- monoclinic Hf1 Sb1 Te1 [C2/m, no. 12], neutral Va_Sb center, 30-atom supercell: r²SCAN density of states within about 0.4 eV of the Fermi level 0.281 states/eV per atom
- orthorhombic Nb1 P6 Ta4 W1 [Imm2, no. 44], neutral Nb_Ta center (site 2 of 4), 36-atom supercell: rev-vdW-DF2 density of states within about 0.4 eV of the Fermi level 0.243 states/eV per atom
- trigonal N6 Nb1 Ti2 Zr3 [P3m1, no. 156]: LDA density of states within about 0.4 eV of the Fermi level 0.395 states/eV per atom
- Cu4CrFeSi2Se8 [Amm2]: r²SCAN density of states within about 0.4 eV of the Fermi level 0.163 states/eV per atom, spin polarisation near the Fermi level 52.29 %, energy of mixing from Cu2FeSiSe4 and Cu2CrSiSe4 in the I-42m structure 2.117 meV/atom
- hexagonal Sc5 Si3 [P63/mcm, no. 193]: r²SCAN density of states within about 0.4 eV of the Fermi level 0.598 states/eV per atom
- tetragonal Rh1 Sn2 [I4/mcm, no. 140]: LDA density of states within about 0.4 eV of the Fermi level 0.395 states/eV per atom
- Hf3Au5 [P4/mmm], neutral Au vacancy (site 3 of 3), 32-atom cell: r²SCAN+SOC density of states within about 0.4 eV of the Fermi level 0.494 states/eV per atom
- tetragonal Ga1 In1 Sc6 [P4/mmm, no. 123], Nb_Sc center (next to 4 In and 8 Sc), substituted fraction x = 1/24: GGA-PBEsol density of states within about 0.4 eV of the Fermi level 1.294 states/eV per atom
- C15 TaV2 [Fd-3m]: r²SCAN density of states within about 0.4 eV of the Fermi level 1.395 states/eV per atom
- tetragonal Au5 Cu3 [P4/mmm, no. 123], Ag_Cu center (site 1 of 2), doped with 16.7% silver: LDA density of states within about 0.4 eV of the Fermi level 0.296 states/eV per atom
- Nb4Sn3 [I4/mmm], Al substituting for Sn (14-fold site), 1 in 15: r²SCAN+rVV10 density of states within about 0.4 eV of the Fermi level 0.530 states/eV per atom
- Y2FeIrGa4 [Amm2], neutral Fe-on-Ga antisite (next to 1 Fe, 1 Ga and 2 Ir), 32-atom cell: GGA-PBEsol (remark: not the ground state) density of states within about 0.4 eV of the Fermi level 0.772 states/eV per atom, spin polarisation near the Fermi level -24.99 %, net spin moment of the cell 9.503 μB, largest spin moment on one atom 2.290 μB
- B2 TiRu [Pm-3m], Cu substituting for Ti, 25% Cu: GGA-PBEsol density of states within about 0.4 eV of the Fermi level 0.690 states/eV per atom
- hexagonal Cu3 Ge1 [P63/mmc, no. 194], neutral Va_Ge center, 24-atom supercell: optPBE-vdW density of states within about 0.4 eV of the Fermi level 0.294 states/eV per atom
- monoclinic Al4 Mo1 [Cm, no. 8], Cd_Mo center (10-fold site), substituted fraction x = 1/6: HISS density of states within about 0.4 eV of the Fermi level 0.201 states/eV per atom
- tetragonal Cu1 Pt3 Sc2 Si4 [P-4m2, no. 115], Ag_Pt center (12-fold site), substituted fraction x = 1/12: LDA density of states within about 0.4 eV of the Fermi level 0.436 states/eV per atom
- quadruple perovskite YFe4Cu3O12 [Im-3]: WC density of states within about 0.4 eV of the Fermi level 0.572 states/eV per atom, spin polarisation near the Fermi level -27.50 %, largest spin moment on one atom 2.448 μB
- NbPd6Sn [P4/mmm], neutral Nb vacancy, 32-atom cell: MS1 density of states within about 0.4 eV of the Fermi level 0.409 states/eV per atom
- orthorhombic Cu2 Hf1 Rh2 Zn2 Zr1 [C222, no. 21]: SG4 density of states within about 0.4 eV of the Fermi level 0.575 states/eV per atom
- monoclinic Pd2 Pt4 Si1 Y2 [C2/m, no. 12]: r²SCAN density of states within about 0.4 eV of the Fermi level 0.296 states/eV per atom
- Nb3Te4 [P63/m], V substituting for Nb, 1 in 12: HSE06 density of states within about 0.4 eV of the Fermi level 0.288 states/eV per atom
- orthorhombic Al4 Cu2 Rh1 [Cmmm, no. 65]: r²SCAN+D3(BJ)-ATM density of states within about 0.4 eV of the Fermi level 0.220 states/eV per atom
- monoclinic C2 N3 Ta4 W1 [Cm, no. 8], neutral Va_Ta center (next to 3 C and 3 N), 30-atom supercell: optPBE-vdW density of states within about 0.4 eV of the Fermi level 0.313 states/eV per atom
- trigonal Au2 Co1 In1 Pd1 [P3m1, no. 156]: r²SCAN density of states within about 0.4 eV of the Fermi level 0.464 states/eV per atom, largest spin moment on one atom 2.142 μB